Compound & Symmetry & Case & Theory & Remark & Result \\
\hline
rock-salt calcium selenide & - & substitutional As on the Se site, growth conditions most conducive to defect formation & r²SCAN+rVV10 with HSE06 band edges & - & charge-state +3 formation energy (E$_{F}$ at the VB maximum) 1.30 eV; charge-state +2 formation energy (E$_{F}$ at the VB maximum) 1.14 eV; charge-state +1 formation energy (E$_{F}$ at the VB maximum) 0.72 eV; charge-state 0 formation energy (E$_{F}$ at the VB maximum) 1.05 eV; charge-state -1 formation energy (E$_{F}$ at the VB maximum) 2.09 eV \\
BeCdSi$_2$P$_4$ & No. 82 & In-on-Cd substitution, in the growth that favours it most & r²SCAN with HSE06 band edges & - & defect formation energy E^f for a mid-gap Fermi level -0.16 eV \\
zirconium silicate & I4$_{1}$/amd, #141 & complex formed by substitutional N on the O site and substitutional N on the O site & HSE06 & the host may rearrange around N_O–N_O(+3) & total magnetization for charge state q = +3 1 μB \\
zinc-blende Si$_{0.5}$Ge$_{0.5}$ & - & complex formed by an O interstitial defect and a Ge-site vacancy, ordered alloy structure & HSE06 & v_Ge–O_i(-2) can rearrange into a lower defect; the host may rearrange around v_Ge–O_i(-2); v_Ge–O_i can rearrange into a lower defect; v_Ge(-2) can rearrange into a lower defect & association energy (positive = bound) for V$_\text{Ge}^{-2}$ + O$_\text{i}^{0}$ → (V$_\text{Ge}$–O$_\text{i}$)$^{-2}$ 2.48 eV \\
Ba$_{2}$Zn(103) surface & I4/mmm, #139 & terminated by Ba over Zn & r²SCAN+rVV10 & - & azimuthally averaged tensile surface stress 0.1 N/m \\
AsNdOZn(101) surface & P4/nmm, #129 & terminated by As over ZnO & r²SCAN & - & surface energy 0.93 J/m² \\
KNbS$_{2}$ & P6$_{3}$/mmc, #194 & Nb-site vacancy & HSE06 & further charges may be stable & acceptor ionization energy (0/−1) 0.23 eV; (0/−1) charge transition level below the CBM 1.06 eV; (−1/−2) charge transition level above the VBM 0.90 eV; (−1/−2) charge transition level below the CBM 0.38 eV \\
perovskite strontium hafnium sulfide & Pnma, #62 & substitutional F on the S site, Wyckoff position 4c at (0.48, 0.25, 0.59) & r²SCAN with HSE06 band edges & - & (+1/0) charge transition level above the VBM 2.32 eV; donor ionization energy (+1/0) 0.00 eV \\
wurtzite gallium nitride & - & complex formed by substitutional Ge on the Ga site and substitutional Cd on the Ga site & HSE06 & - & total magnetization for charge state q = +1 1 μB; total magnetization for charge state q = 0 0 μB \\
rock-salt BaTe & Fm-3m & Ba vacancy, in the growth that favours it most & r²SCAN+rVV10 with HSE06 band edges & - & charge-state -1 formation energy (E$_{F}$ at the VB maximum) 3.08 eV; charge-state -2 formation energy (E$_{F}$ at the VB maximum) 3.84 eV \\
rhombohedral SbI3 & R-3 & Sb vacancy & r²SCAN+rVV10 with HSE06 band edges & further charges may be stable & number of unpaired electrons in the +1 charge state 0.00; number of unpaired electrons in the -2 charge state 1; number of unpaired electrons in the -3 charge state 0.00 \\
titanium dioxide(B) & - & substitutional F on the O site, Wyckoff position 4i (0.13, 0, 0.5), at the chemical potential limit that most favours the defect & r²SCAN with HSE06 band edges & further charges may be stable & charge-state +1 formation energy (E$_{F}$ at the VB maximum) -3.63 eV; charge-state 0 formation energy (E$_{F}$ at the VB maximum) 0.22 eV \\
GaSi$_{3}$Sr$_{2}$(111) surface & Pmm2, #25 & terminated by 2 Si over 2 Sr & r²SCAN & - & electron work function 3.52 eV \\
As$_{4}$Fe & C222$_{1}$, #20 & substitutional S on the As site, Wyckoff 8c, x = 0.22, y = 0.48, z = 0.7, in the chemical potential limit that most favors the defect & r²SCAN with HSE06 band edges & - & charge-state +1 formation energy (E$_{F}$ at the VB maximum) 0.14 eV; charge-state 0 formation energy (E$_{F}$ at the VB maximum) 1.54 eV \\
P$_{2}$Sr & P2$_{1}$/c, #14 & electron self-trapping & r²SCAN & no self-trapped carrier was found & self-trapping energy 0.00 eV \\
Mg0.111Zn0.889Se & F-43m & random alloy & r²SCAN+rVV10 & - & mean nearest-neighbour Mg–Se distance 2.54 angstrom; mean nearest-neighbour Zn–Se distance 2.45 angstrom \\
Pb2Ti4O9F2 & C2/m & (010) surface, ending in Pb2Ti4O9F2 over Pb2Ti4O9F2, from the bulk band edges & HSE06 & - & E$_{vac}$ − E$_{CBM}$ 3.04 eV \\
CCr$_{2}$LaSi$_{2}$(100) surface & P4/mmm, #123 & terminated by half a plane of CrSi$_{2}$ over LaCrC & r²SCAN & - & electron work function 4.75 eV \\
LuO$_{3}$Ti perovskite & - & - & r²SCAN+U & - & net spin moment 0.20 μ_B/atom \\
Ta2RhS6 & C2/m & (20-1) surface, ending in S over 2 S & r²SCAN+rVV10 & - & electron work function 6.15 eV \\
ordered Mg$_{0.5}$Zn$_{0.5}$Se & P3m1, #156 & Zn-site vacancy & r²SCAN+rVV10 with HSE06 band edges & - & PL FWHM (300 K, electron capture, initial charge -1) 0.37 eV \\
rock-salt neodymium phosphide(100) surface & - & terminated by NdP over NdP & r²SCAN & - & electron work function 3.86 eV \\
Mg$_{6}$S$_{5}$Se & C2/m, #12 & - & r²SCAN & - & atomic volume 18.1 Å3/atom \\
Ag2InAlSe4 & I-4 & Sn on In's site & DD-RSH-CAM & - & (+1/0) charge transition level above the VBM 1.78 eV; donor ionization energy (+1/0) 0.32 eV; acceptor ionization energy (0/−1) 2.02 eV; (0/−1) charge transition level below the CBM 0.08 eV \\